Crystal; Space group; Case; Method; Remark; Result
cubic Ag₃AsO₄; P-43n; -2% biaxial strain in the (001) plane; r2SCAN meta-GGA; -; "DOS near EF (about ±0.4 eV) 0.249 states/eV per atom; elastic strain energy 3.606 meV/atom; average in-plane stress (tensile positive) -1.886 GPa"
orthorhombic ordered Cr₂FeAl₀.₅Ga₀.₅; Pmmn; -3% biaxial strain in the (010) plane; DFT-LDA; -; DOS near EF (about ±0.4 eV) 0.809 states/eV per atom
Rh2CoBi; I4/mmm; spins parallel; DFT (PBEsol); -; "DOS near EF (about ±0.4 eV) 0.857 states/eV per atom; spin polarization around the Fermi energy -38.59 %; maximum local spin moment 1.670 μ_B"
monoclinic Cu₂GeTe₃; Cm; Imm2 order; DFT (PBEsol); -; DOS near EF (about ±0.4 eV) 0.239 states/eV per atom
trigonal Y₃Sb₂Bi; P-3m1; -; DFT (PBEsol); -; DOS near EF (about ±0.4 eV) 0.173 states/eV per atom
trigonal ordered WVS₀.₅Te₃.₅; P3m1; +2% biaxial strain in the (0001) plane; r²SCAN+rVV10; -; "DOS near EF (about ±0.4 eV) 0.238 states/eV per atom; spin polarization around the Fermi energy 26.22 %; maximum local spin moment 1.269 μ_B; elastic strain energy 8.730 meV/atom; average in-plane stress (tensile positive) 2.751 GPa"
tetragonal Ti₄RuFe₃; I4/mmm; -; r2SCAN meta-GGA; doubtful: the average over energy may be far from the value at the Fermi level itself, and can even change the other way; DOS near EF (about ±0.4 eV) 0.304 states/eV per atom
trigonal MoZrSeTe₃; P3m1; -; r2SCAN meta-GGA; -; DOS near EF (about ±0.4 eV) 0.269 states/eV per atom
orthorhombic ZrPbTe₄; Cmc2₁; at 1.5 GPa; DFT-LDA; -; DOS near EF (about ±0.4 eV) 0.197 states/eV per atom
Ba3In2Se6; I4/mmm; -; PBEsol+SOC; -; DOS near EF (about ±0.4 eV) 0.225 states/eV per atom
Pd2VMo2Se10; P-3m1; -; rVV10; -; "DOS near EF (about ±0.4 eV) 0.665 states/eV per atom; spin polarization around the Fermi energy 18.97 %; maximum local spin moment 1.277 μ_B"
AuSnSb; F-43m; -; r2SCAN meta-GGA; doubtful; DOS near EF (about ±0.4 eV) 0.308 states/eV per atom
W3MoN4; Fmm2; -; r2SCAN meta-GGA; -; DOS near EF (about ±0.4 eV) 0.506 states/eV per atom
orthorhombic CaCu₂O₃; Pmmn; -1.5% uniaxial strain along [100]; HSE06 hybrid DFT; -; "DOS near EF (about ±0.4 eV) 0.199 states/eV per atom; elastic strain energy 1.502 meV/atom; applied uniaxial stress (σ > 0 for tension) -2.499 GPa"
tetragonal Hf₄FeZn₃; P4/mmm; spins alternating (100) planes; DFT (PBEsol); -; "DOS near EF (about ±0.4 eV) 0.583 states/eV per atom; maximum local spin moment 0.506 μ_B; ΔE relative to the FM-initialized calculation 38.20 meV per Fe atom"
rhombohedral MnIr₃O₈; R-3m; -1% uniaxial strain along [11-20]; rev-vdW-DF2; -; "DOS near EF (about ±0.4 eV) 0.696 states/eV per atom; spin polarization around the Fermi energy 1.68 %; maximum local spin moment 2.826 μ_B; elastic strain energy 0.843 meV/atom; applied uniaxial stress (σ > 0 for tension) -2.204 GPa"
tetragonal Cu₉Cd₂Ge; P4/mmm; -; r2SCAN meta-GGA; -; DOS near EF (about ±0.4 eV) 0.257 states/eV per atom
trigonal Fe₆SiC₂F₆; P-31m; on the lattice of Ti6SiC2F6; rev-vdW-DF2; -; "DOS near EF (about ±0.4 eV) 0.692 states/eV per atom; spin polarization around the Fermi energy -69.15 %; maximum local spin moment 2.081 μ_B"
Nb8Ti3AlMo4; Pm-3m; -; TPSS; -; DOS near EF (about ±0.4 eV) 1.149 states/eV per atom
tetragonal RhIn₃; P4₂/mnm; at 4 GPa; TASK; -; DOS near EF (about ±0.4 eV) 0.246 states/eV per atom
monoclinic Ti₃S₅; C2/c; -; WC; doubtful: the average over energy may be far from the value at the Fermi level itself, and can even change the other way; DOS near EF (about ±0.4 eV) 0.612 states/eV per atom
tetragonal Cs₂NiH₅; P4/mmm; -; DFT (PBEsol); -; "DOS near EF (about ±0.4 eV) 0.113 states/eV per atom; Hill shear modulus 13.46 GPa; Hill Young's modulus EH 33.18 GPa; elastic constant C11 45.07 GPa; elastic constant C12 2.12 GPa; elastic constant C13 12.63 GPa"
orthorhombic TaNb₂MoW₁₂; Fmmm; at 12 GPa; HSE06 hybrid DFT; -; DOS near EF (about ±0.4 eV) 0.325 states/eV per atom
LaPdPtGe2; F222; F222 order; r2SCAN meta-GGA; -; DOS near EF (about ±0.4 eV) 0.573 states/eV per atom